{"formula": "Ti_Si at the Σ11 (113)[1-10] symmetric tilt grain boundary in CaF2-type NiSi2", "case": "0.72 nm² per solute atom", "xc": "RPBE", "remark": "not checked against measurements", "E_seg at the most stable segregation site, relative to a substitutional site in bulk NiSi2 (negative if bound) [eV]": -1.12}